First-principles data

We ran r2SCAN on In4PAsSb2 [P-42m] (remark: without LO-TO splitting) and found that its highest zone-center phonon frequency is 279 cm-1.

We ran PBEsol+DMFT on RhAl7 [P4/mmm] and found that its calculated band gap is 0.00 eV.

When ordered Ge₀.₁₂₅Si₀.₈₇₅ [Cm] is calculated with HSE06, the volume is 20.4 Å³/atom.

When Mg₂YSi₂ [P4/mmm] ((001) biaxial strain, ε = +0.8%) is calculated with PBEsol, the volume is 20.0 Å³/atom.

We ran GW (G0W0@HSE06) on Ca₂PF [Pmmn] and found that its calculated band gap is 2.63 eV.

When ordered In₂S₂Te₀.₅Se₀.₅ [C2/m] is calculated with PET-MAD-S 1.6 (machine-learned potential), the lowest optical phonon at the zone centre (negative if imaginary) is -39.32 cm⁻¹.

When NaBrF₂ [P6₃/mmc] (at 4 GPa) is calculated with HSE06, the lowest optical phonon at the zone centre (negative if imaginary) is -50.97 cm⁻¹.

We ran PBEsol on MoRu₅Al₄ [P4/mmm] and found that its elastic constant C33 is 346.5 GPa, its elastic constant C44 is 137.9 GPa, its Poisson's ratio (Hill average) is 0.293, its longitudinal speed of sound in a polycrystal is 6.596 km/s, its transverse speed of sound in a polycrystal is 3.570 km/s and its elastic Debye temperature is 498.9 K.